With r2SCAN+rVV10, we obtain for BaPdS2 (space group Cmcm) a formation energy per atom of -1.44 eV atom⁻¹.